r2SCAN predicts that orthorhombic F5HHfK2 (space group Amm2, no. 38) (pressure: 8 GPa) has a median optical transition energy of 12.99 eV.

MACE-MPA-0 (machine-learned potential) predicts that tetragonal Al2Co (space group I4/mmm, no. 139) has a volume per atom of 13 Å^3/atom.

HSE06 predicts that Ag2CuPO4 (space group P1) (+1.6% uniaxial strain along [001]) has a calculated bandgap energy of 1.7 eV.

HSE06 gives monoclinic Al3As4In3Sb2 (space group Cm, no. 8) a calculated direct band gap of 0.638 eV.

MGGAC predicts that Ag2F3 (space group P4/mmm) has a near-Fermi-level density of states (DOS, window half-width ≈ 0.2 eV) of 0.391 states/eV per atom.

r²SCAN-L predicts that monoclinic CoPd2 (space group C2/m, no. 12) (spin polarization neglected) has a near-Fermi-level density of states (DOS, window half-width ≈ 0.2 eV) of 2.376 states/eV per atom.

r²SCAN+D3(BJ) predicts that Zr3S5Se (space group P3m1) has a ρ of 4.127 g/cm3, an average nearest-neighbor distance ⟨dNN⟩ of 2.595 Å, a unit-cell parameter a of 3.582 Å, a unit cell dimension c of 18.58 Å and an average nearest-neighbor distance at the 6-coordinate Zr site of 2.603 Å.

MACE-MPA-0 (machine-learned potential) gives VMoN2 (space group Pmma) a volume per atom of 9 Å^3/atom.